Calculated properties

| formula | symmetry | case | functional | result |
|---|---|---|---|---|
| Au₃O₂Rb₅ | Pbam | (100) surface, 14.6-Å-thick slab | DFT-PBEsol | ionization potential 2.65 eV |
| ordered Zr₀.₅Ti₀.₅O₂ | P4̄2₁m | (100) surface, 4.7-Å-thick slab | DFT-HSE06 | electron affinity 3.58 eV |